{"compound": "tetragonal Ge9K2Rb2", "space_group": "I4mm, #107", "method": "r²SCAN", "enthalpy of formation [eV/atom]": -0.14}
{"compound": "Mn4Fe3B4", "space_group": "P-4m2", "method": "r²SCAN", "enthalpy of formation [eV/atom]": -0.30}
{"compound": "double perovskite InO6SbSr2", "method": "r²SCAN", "enthalpy of formation [eV/atom]": -2.42}
{"compound": "monoclinic FN8Ta5", "space_group": "C2/m, #12", "method": "r²SCAN", "enthalpy of formation [eV/atom]": -1.45}
{"compound": "TiMoB4", "space_group": "P6/mmm", "method": "r²SCAN", "enthalpy of formation [eV/atom]": -0.71}
{"compound": "orthorhombic B8C4Mo4ScTi3V4", "space_group": "Amm2, #38", "method": "GGA-PBEsol", "enthalpy of formation [eV/atom]": -0.76}
{"compound": "trigonal InO6TeTl", "space_group": "P321, #150", "method": "r²SCAN", "enthalpy of formation [eV/atom]": -1.25}
{"compound": "tetragonal PTi3", "space_group": "P42/n, #86", "method": "r²SCAN", "enthalpy of formation [eV/atom]": -0.93}
{"compound": "hexagonal Hf5TiZr3", "space_group": "P63/mcm, #193", "method": "r²SCAN", "enthalpy of formation [eV/atom]": 0.04}
{"compound": "orthorhombic BiHf2O8Y", "space_group": "Fmm2, #42", "method": "r²SCAN", "enthalpy of formation [eV/atom]": -2.96}
{"compound": "cubic Se7TeZn8", "space_group": "F-43m, #216", "method": "r²SCAN", "enthalpy of formation [eV/atom]": -0.80}
{"compound": "Mg2TaN2", "space_group": "P-3m1", "method": "vdW-DF-cx", "enthalpy of formation [eV/atom]": -0.92}
{"compound": "monoclinic C10Pa4Y3", "space_group": "C2/m, #12", "method": "r²SCAN", "enthalpy of formation [eV/atom]": -0.42}
{"compound": "orthorhombic GaN4TaZn2", "space_group": "Pmn21, #31", "method": "r²SCAN", "enthalpy of formation [eV/atom]": -0.68}
{"compound": "rhombohedral Al2C3Nb4Zr", "space_group": "R-3m, #166", "method": "r²SCAN", "enthalpy of formation [eV/atom]": -0.68}
{"compound": "monoclinic Cd2GeN2O", "space_group": "Cc, #9", "method": "r²SCAN", "enthalpy of formation [eV/atom]": -0.46}
{"compound": "hexagonal HoMgPt", "space_group": "P-62m, #189", "method": "r²SCAN", "enthalpy of formation [eV/atom]": -1.04}
{"compound": "Y2Pa3C7", "space_group": "I4/mmm", "method": "r²SCAN", "enthalpy of formation [eV/atom]": -0.44}
{"compound": "hexagonal AlRe6Si5Zr6", "space_group": "P-62m, #189", "method": "GGA-PBEsol", "enthalpy of formation [eV/atom]": -0.74}
{"compound": "trigonal Hf3LiRe2", "space_group": "P-3m1, #164", "method": "r²SCAN", "enthalpy of formation [eV/atom]": -0.22}
{"compound": "PbYTaO6", "space_group": "P21/c", "method": "r²SCAN", "enthalpy of formation [eV/atom]": -2.65}
{"compound": "hexagonal C2GeTa2Ti", "space_group": "P63/mmc, #194", "method": "r²SCAN", "enthalpy of formation [eV/atom]": -0.70}
{"compound": "tetragonal Br4ClInK4", "space_group": "I4/m, #87", "method": "r2SCAN+rVV10", "enthalpy of formation [eV/atom]": -1.77}
{"compound": "cubic AlRu2Zn", "space_group": "Fm-3m, #225", "method": "r²SCAN", "enthalpy of formation [eV/atom]": -0.28}
{"compound": "cubic Bi2Ca2O7", "space_group": "Fd-3m, #227", "method": "r²SCAN", "enthalpy of formation [eV/atom]": -1.84}
{"compound": "tetragonal F4In2Mg", "space_group": "P42/mbc, #135", "method": "r2SCAN+rVV10", "enthalpy of formation [eV/atom]": -2.68}
{"compound": "hexagonal B6GaTa2Zr2", "space_group": "P-6m2, #187", "method": "r²SCAN", "enthalpy of formation [eV/atom]": -0.86}
{"compound": "tetragonal CuNa3O12Ta4", "space_group": "P-4m2, #115", "method": "r²SCAN", "enthalpy of formation [eV/atom]": -2.72}
{"compound": "orthorhombic CuTe3TiTl", "space_group": "Cmcm, #63", "method": "r²SCAN", "enthalpy of formation [eV/atom]": -0.53}
{"compound": "trigonal Bi2Ca4O9", "space_group": "P-3c1, #165", "method": "r²SCAN", "enthalpy of formation [eV/atom]": -2.25}
{"compound": "tetragonal CaCu2O4", "space_group": "I41/a, #88", "method": "GGA-PBEsol", "enthalpy of formation [eV/atom]": -1.37}
{"compound": "cubic Al2NSc6", "space_group": "Fm-3m, #225", "method": "r²SCAN", "enthalpy of formation [eV/atom]": -0.75}